DFT results

Ba3Ir4Pb4 in I-43m
functional: DFT-PBEsol
density: 11.56 g cm⁻³
electronic DOS g(EF): 0.80 per eV per atom

orthorhombic CoZrLiH₅ in Imm2
functional: DFT-r2SCAN
density: 4.34 g cm⁻³
energy above the convex hull of competing phases: 71 meV per atom
E_coh: 3.31 eV atom⁻¹
electronic DOS g(EF): 0.12 per eV per atom

Be2Zn2P3 in I-4m2
functional: DFT-r2SCAN
density: 3.53 g cm⁻³
energy above the convex hull of competing phases: 83 meV per atom
E_coh: 3.19 eV atom⁻¹
electronic DOS g(EF): 0.21 per eV per atom

KAlWO5 in P21/m
functional: DFT-r2SCAN
density: 4.96 g cm⁻³
E_coh: 5.94 eV atom⁻¹

rhombohedral titanium tin carbide in R3m
functional: DFT-PBEsol
density: 6.45 g cm⁻³
electronic DOS g(EF): 0.40 per eV per atom
experiment: Ti2SnC (P63/mmc): density = 6.36 g/cm³

AgNbO3 in R-3
functional: r²SCAN+rVV10
density: 6.22 g cm⁻³
energy above the convex hull of competing phases: 12 meV per atom
E_coh: 5.81 eV atom⁻¹
experiment: AgNbO3 (phase not stated): density = 6.8 g/cm³ (theoretical (X-ray) density)

tetragonal Sn₂InLu in P4/mmm
functional: r²SCAN+rVV10
density: 9.00 g cm⁻³
energy above the convex hull of competing phases: 48 meV per atom
E_coh: 3.92 eV atom⁻¹
electronic DOS g(EF): 0.44 per eV per atom

Nb2WHTe6 in Cm
functional: DFT-r2SCAN
density: 7.41 g cm⁻³
energy above the convex hull of competing phases: 9 meV per atom
E_coh: 4.08 eV atom⁻¹

tetragonal Be₂ZnN₂ in I4/mmm
functional: DFT-r2SCAN
density: 3.68 g cm⁻³
E_coh: 4.53 eV atom⁻¹

hexagonal Cu₄BaLi₅ in P6mm
functional: DFT-r2SCAN
density: 3.45 g cm⁻³
E_coh: 2.55 eV atom⁻¹

tetragonal SnBaK₂Se₄ in I-42m
functional: DFT-r2SCAN
density: 4.29 g cm⁻³
energy above the convex hull of competing phases: 17 meV per atom
E_coh: 3.53 eV atom⁻¹
experiment: SnBaK2Se4 (trigonal): density = 4.142 g/cm³ (single crystal, 153 K, calculated from X-ray cell)

rhombohedral Th₂YS in R3m
functional: DFT-r2SCAN
density: 8.57 g cm⁻³
energy above the convex hull of competing phases: 177 meV per atom
E_coh: 5.69 eV atom⁻¹
electronic DOS g(EF): 0.91 per eV per atom

rhombohedral oxonium nitrate in R3
functional: r²SCAN+D4
density: 1.85 g cm⁻³
energy above the convex hull of competing phases: 9 meV per atom
experiment: (H3O)NO3 (orthorhombic, Pna21): density = 1.816 g/cm³ (single crystal, 85 K, measured density)

monoclinic Li₅SbO₅ in C2/m
functional: r²SCAN+rVV10
density: 3.73 g cm⁻³
E_coh: 4.36 eV atom⁻¹

monoclinic arsenic sulfoiodide in P2₁/c
functional: r²SCAN+D4
density: 4.33 g cm⁻³
energy above the convex hull of competing phases: -13 meV per atom

MoO3·H2O in Cc
functional: r²SCAN+rVV10
density: 3.58 g cm⁻³
energy above the convex hull of competing phases: 23 meV per atom
E_coh: 4.79 eV atom⁻¹
experiment: H2MoO4 (phase not stated): density = 3.112 g/cm³

NbOBr2 in C2
functional: r²SCAN+D4
density: 4.79 g cm⁻³
energy above the convex hull of competing phases: -43 meV per atom

tetragonal CoAsO₄ in I4₁md
functional: DFT-PBEsol
density: 6.12 g cm⁻³

orthorhombic Al₂PaYC₃ in Pmn2₁
functional: DFT-r2SCAN
density: 6.74 g cm⁻³
E_coh: 6.25 eV atom⁻¹
electronic DOS g(EF): 0.044 per eV per atom

Zn2NCl in Pna21
functional: DFT-r2SCAN
density: 4.43 g cm⁻³
energy above the convex hull of competing phases: -109 meV per atom
E_coh: 2.90 eV atom⁻¹

hexagonal Ir₃Y₅ in P6₃/mcm
functional: r²SCAN+rVV10
density: 9.19 g cm⁻³
energy above the convex hull of competing phases: 46 meV per atom
E_coh: 6.32 eV atom⁻¹
electronic DOS g(EF): 0.61 per eV per atom

tetragonal IrThC in P4₂/mmc
functional: DFT-r2SCAN
density: 13.20 g cm⁻³
energy above the convex hull of competing phases: 96 meV per atom
E_coh: 7.52 eV atom⁻¹
electronic DOS g(EF): 0.35 per eV per atom

tetragonal ThLa₄ in I4/mmm
functional: DFT-r2SCAN
density: 7.27 g cm⁻³
E_coh: 4.32 eV atom⁻¹

monoclinic LaSrBS₄ in P2₁/m
functional: DFT-r2SCAN
density: 3.92 g cm⁻³
E_coh: 5.19 eV atom⁻¹

ilmenite-type magnesium metagermanate in R-3
functional: DFT-r2SCAN
density: 4.96 g cm⁻³
energy above the convex hull of competing phases: 9 meV per atom
E_coh: 5.16 eV atom⁻¹
experiment: density = 4.97 g/cm³ (ilmenite)

tetragonal strontium disulfide in I4/mcm
functional: r²SCAN+D3
density: 3.56 g cm⁻³
energy above the convex hull of competing phases: 5 meV per atom

trigonal AgNaI₂ in P3m1
functional: DFT-r2SCAN
density: 4.54 g cm⁻³
energy above the convex hull of competing phases: 38 meV per atom
E_coh: 2.47 eV atom⁻¹

tetragonal potassium hexafluorotantalate(V) in P4₂/mcm
functional: r²SCAN+rVV10
density: 4.28 g cm⁻³
energy above the convex hull of competing phases: -31 meV per atom
E_coh: 5.35 eV atom⁻¹

tetragonal Ga₅Pd in I4/mcm
functional: DFT-r2SCAN
density: 7.36 g cm⁻³
energy above the convex hull of competing phases: 12 meV per atom
E_coh: 3.27 eV atom⁻¹
electronic DOS g(EF): 0.20 per eV per atom

cubic caesium aluminium hydride in F-43m
functional: DFT-r2SCAN
density: 2.13 g cm⁻³
energy above the convex hull of competing phases: 30 meV per atom
E_coh: 2.54 eV atom⁻¹

hexagonal Cd₂RhMg₆ in P-62m
functional: DFT-PBEsol
density: 4.42 g cm⁻³
electronic DOS g(EF): 0.36 per eV per atom

ScNbMo2Ga in P4/nmm
functional: DFT-r2SCAN
density: 7.61 g cm⁻³
energy above the convex hull of competing phases: 147 meV per atom
E_coh: 5.11 eV atom⁻¹
electronic DOS g(EF): 0.65 per eV per atom